Calculated properties

| Crystal | Space group | Functional | Result |
|---|---|---|---|
| HfSe₂ | P3̄m1, #164 | r2SCAN+rVV10 | exfoliation energy 18.5 meV/Å²; exfoliation energy 75 meV/atom; layer ionisation energy 5.89 eV |
| C₁₂H₁₄AgN₃O₃S | Pc, #7 | r2SCAN+rVV10 | exfoliation energy 21.6 meV/Å²; exfoliation energy 28 meV/atom; layer ionisation energy 5.49 eV; layer electron affinity 3.64 eV |
| Cl₂I₄In₂U | C2/m, #12 | r2SCAN+rVV10 | exfoliation energy 14.0 meV/Å²; exfoliation energy 84 meV/atom; layer ionisation energy 5.73 eV |
| GaH₈LiN₄ | P2₁, #4 | r2SCAN+rVV10 | exfoliation energy 15.4 meV/Å²; exfoliation energy 23 meV/atom; layer ionisation energy 4.90 eV; layer electron affinity 1.11 eV |
| Cl₄LiMn | P1̄, #2 | r2SCAN+U+rVV10 | exfoliation energy 12.1 meV/Å²; exfoliation energy 45 meV/atom; layer ionisation energy 8.07 eV; layer electron affinity 6.62 eV |
| Nb₂NiS₆ | C2/m, #12 | r2SCAN+rVV10 | exfoliation energy 21.9 meV/Å²; exfoliation energy 71 meV/atom; layer states at Fermi level 0.17 per eV per atom; layer band overlap 0.44 eV; layer work function 5.82 eV |
| BaAuS6 | P-1 | r2SCAN+rVV10 | exfoliation energy 29.1 meV/Å²; exfoliation energy 124 meV/atom; layer ionisation energy 5.60 eV |
| Bi₂Se₅Sr₂ | P3̄m1, #164 | r2SCAN+rVV10 | exfoliation energy 18.1 meV/Å²; exfoliation energy 32 meV/atom; layer ionisation energy 6.49 eV |
| InTe | C2/m | r2SCAN+rVV10 | exfoliation energy 18.0 meV/Å²; exfoliation energy 121 meV/atom; exfoliation energy without relaxing the layer 24.5 meV/Å² |
| C₂La₄Se | R3̄m, #166 | r2SCAN+rVV10 | exfoliation energy 62.8 meV/Å²; exfoliation energy 118 meV/atom; exfoliation energy from a better stacking 65.8 meV/Å²; layer states at Fermi level 0.61 per eV per atom; layer work function 3.26 eV |
| MnNbS₅ | P2₁/m, #11 | r2SCAN+rVV10 | exfoliation energy 22.0 meV/Å²; exfoliation energy 53 meV/atom; layer states at Fermi level 0.36 per eV per atom; layer work function 4.87 eV; layer thickness between outermost nuclei 7.31 Å |
| BaH₄O₄P₂ | Ccce, #68 | r2SCAN+rVV10 | exfoliation energy 11.0 meV/Å²; exfoliation energy 19 meV/atom; layer ionisation energy 6.51 eV; layer electron affinity 0.44 eV |
| BiIPo | P3m1, #156 | r2SCAN+rVV10 | exfoliation energy 18.4 meV/Å²; exfoliation energy 104 meV/atom; layer step in vacuum level 0.84 eV; layer thickness between outermost nuclei 3.84 Å |
| Se₂Ta | P6₃mc, #186 | r2SCAN+rVV10 | exfoliation energy 22.7 meV/Å²; exfoliation energy 78 meV/atom; layer states at Fermi level 0.46 per eV per atom; layer work function 5.46 eV; layer net moment 0.81 μB per formula unit |
| YBr2Cl | C2/m | r2SCAN+rVV10 | exfoliation energy 9.2 meV/Å²; exfoliation energy 49 meV/atom; exfoliation energy from a better stacking 9.5 meV/Å²; layer ionisation energy 7.96 eV |
| ordered Hf₀.₇₅Ti₀.₂₅S₂ | R3̄m, #166 | r2SCAN+rVV10 | exfoliation energy 16.6 meV/Å²; exfoliation energy 61 meV/atom; exfoliation energy from a better stacking 18.7 meV/Å²; layer ionisation energy 6.57 eV |